Simulation summary

| compound | symmetry | system | functional | result |
|---|---|---|---|---|
| tetragonal Ta₅Pd₂ | No. 139 | (001) in-plane biaxial strain of +0.8% | HSE06 hybrid DFT | V/N 17 Å3/atom |
| NaCl-type SnSe | - | uniaxial ε_[111] = -4.5%, ε_⊥ = 0 | optPBE-vdW | softest optical mode frequency at q = 0 (negative if unstable) 13.93 1/cm |
| orthorhombic HfZrCSi | No. 31 | - | HSE12s | DOS within ~0.2 eV of E_F 0.374 states/eV per atom |
| orthorhombic TiRu₂RhAl₂ | No. 65 | +2.4% uniaxial deformation along [010] | r2SCAN+SOC | DOS within ~0.2 eV of E_F 0.356 states/eV per atom; E_strained − E_unstrained 6.941 meV atom⁻¹; uniaxial stress (+ tensile, − compressive) 6.826 GPa |
| trigonal Ca₂LaS₃ | No. 164 | - | HSE06 hybrid DFT | softest optical mode frequency at q = 0 (negative if unstable) 105.5 1/cm |
| orthorhombic Co₃Al₂Ge₂ | No. 71 | (100) in-plane biaxial strain of -1% | DFT (PBEsol) | DOS within ~0.2 eV of E_F 0.487 states/eV per atom; E_strained − E_unstrained 2.451 meV atom⁻¹; average in-plane stress (tensile positive) -3.018 GPa |
| cubic NaPd₂H | No. 227 | - | MACE-MPA-0 (machine-learned potential) | V/N 16 Å3/atom |
| Al2InGa2As5 | Cm | +2.4% biaxial strain in the (010) plane, other dimensions held | HSE06 hybrid DFT | softest optical mode frequency at q = 0 (negative if unstable) 59.56 1/cm |
| tetragonal CaRu₂P₂ | No. 139 | - | PBEsol+DMFT | long-time d-shell moment in the paramagnet (maximum over sites) 0.034 μ_B; largest instantaneous d-electron local moment 1.413 μ_B; quasiparticle mass enhancement factor m*/m_b 1.073 |
| rhombohedral ScIn₃S₆ | No. 146 | - | r2SCAN meta-GGA | ε(0) 20 |
| tetragonal CdHg₂MgTe₄ | No. 82 | - | CAM-B3LYP | computed lowest direct bandgap 3.384 eV |
| orthorhombic MgCuAl | No. 74 | at 20 GPa | r2SCAN meta-GGA | V/N 13 Å3/atom |